First-principles data

1. Ti(PO₄)F (C2/c, no. 15): r2SCAN minimum phosphorus–oxygen bond distance d_min 1.53 Å, minimum titanium–oxygen bond distance d_min 1.90 Å, minimum titanium–fluorine bond distance d_min 1.95 Å
2. VO(HPO4)·2H2O (P21/c): r2SCAN+U+rVV10 minimum hydrogen–oxygen bond distance d_min 0.97 Å, minimum phosphorus–oxygen bond distance d_min 1.51 Å, minimum vanadium–oxygen bond distance d_min 1.63 Å
3. TiNiIn₅ (P4/mmm, no. 123): r2SCAN minimum nickel–indium bond distance d_min 2.69 Å, nearest-neighbour spacing d(In–In) 2.93 Å, minimum titanium–indium bond distance d_min 3.06 Å
4. Y₃Ga₃Ge₂ (Cmcm, no. 63): r2SCAN nearest-neighbour spacing d(Ga–Ga) 2.35 Å, minimum gallium–germanium bond distance d_min 2.45 Å, minimum yttrium–gallium bond distance d_min 2.90 Å, minimum yttrium–germanium bond distance d_min 3.00 Å
5. KNa2LiH4 (Cmcm): r2SCAN minimum lithium–hydrogen bond distance d_min 1.83 Å, minimum sodium–hydrogen bond distance d_min 2.29 Å, minimum potassium–hydrogen bond distance d_min 2.80 Å
6. Sc₃TiPt₄ (I4/mmm, no. 139): r2SCAN minimum scandium–platinum bond distance d_min 2.77 Å, minimum titanium–platinum bond distance d_min 2.77 Å
7. LaAgTe₂ (P2₁/c, no. 14): r2SCAN+rVV10 minimum silver–tellurium bond distance d_min 2.77 Å, minimum lanthanum–tellurium bond distance d_min 3.25 Å
8. HfTa2Se6 (C2/m): r2SCAN+rVV10 minimum tantalum–selenium bond distance d_min 2.57 Å, minimum hafnium–selenium bond distance d_min 2.64 Å
9. Ca6Mg5Ga (Immm): r2SCAN minimum calcium–gallium bond distance d_min 3.23 Å, minimum calcium–magnesium bond distance d_min 3.33 Å
10. Sr₄SnAt₄ (C2/m, no. 12): r2SCAN+rVV10 minimum strontium–tin bond distance d_min 3.17 Å, minimum strontium–astatine bond distance d_min 3.45 Å
11. KGdP2O7 (C2): r2SCAN minimum phosphorus–oxygen bond distance d_min 1.51 Å, minimum gadolinium–oxygen bond distance d_min 2.25 Å, minimum potassium–oxygen bond distance d_min 2.55 Å
12. Sr2CaLaIr (P4/mmm): r2SCAN minimum lanthanum–iridium bond distance d_min 2.75 Å, minimum strontium–iridium bond distance d_min 3.03 Å, minimum strontium–calcium bond distance d_min 4.10 Å
13. Ba2CoMnAl2F14 (C2/c): r2SCAN+U minimum aluminum–fluorine bond distance d_min 1.78 Å, minimum cobalt–fluorine bond distance d_min 2.01 Å, minimum manganese–fluorine bond distance d_min 2.08 Å, minimum barium–fluorine bond distance d_min 2.70 Å
14. WCoP (P2₁/m, no. 11): r2SCAN minimum cobalt–phosphorus bond distance d_min 2.15 Å, minimum tungsten–phosphorus bond distance d_min 2.32 Å
15. V₄Mo₂Ga₃C₃ (C2/c, no. 15): r2SCAN minimum vanadium–carbon bond distance d_min 2.01 Å, minimum molybdenum–carbon bond distance d_min 2.08 Å, minimum vanadium–gallium bond distance d_min 2.69 Å
16. Pd₅SbP (P4/mmm, no. 123): r2SCAN minimum palladium–phosphorus bond distance d_min 2.42 Å, minimum palladium–antimony bond distance d_min 2.80 Å
17. Sr₇Mg (Fm3̄m, no. 225): r2SCAN minimum strontium–magnesium bond distance d_min 4.19 Å, nearest-neighbour spacing d(Sr–Sr) 4.19 Å
18. Hf₃Sn (I4/mmm, no. 139): r2SCAN nearest-neighbour spacing d(Hf–Hf) 3.04 Å, minimum hafnium–tin bond distance d_min 3.04 Å
19. Ca₅RhPd₄ (P4/mmm, no. 123): r2SCAN minimum calcium–rhodium bond distance d_min 2.97 Å, minimum calcium–palladium bond distance d_min 3.01 Å
20. Na4Sc3PaTe8 (R-3m): r2SCAN+rVV10 minimum scandium–tellurium bond distance d_min 2.96 Å, minimum protactinium–tellurium bond distance d_min 3.08 Å, minimum sodium–tellurium bond distance d_min 3.10 Å
21. Y₄CNS₂ (P2/m, no. 10): r2SCAN minimum yttrium–carbon bond distance d_min 2.49 Å, minimum yttrium–nitrogen bond distance d_min 2.50 Å, minimum yttrium–sulfur bond distance d_min 2.78 Å
22. CrFeSb (F4̄3m, no. 216): r2SCAN minimum chromium–iron bond distance d_min 2.61 Å, minimum iron–antimony bond distance d_min 2.61 Å
23. Pt2Ag13 (P-1): r2SCAN nearest-neighbour spacing d(Pt–Pt) 2.82 Å, minimum platinum–silver bond distance d_min 2.83 Å, nearest-neighbour spacing d(Ag–Ag) 2.84 Å
24. HfZr₂Ga₂ (P4/mbm, no. 127): r2SCAN nearest-neighbour spacing d(Ga–Ga) 2.55 Å, minimum zirconium–gallium bond distance d_min 2.78 Å, minimum hafnium–gallium bond distance d_min 2.87 Å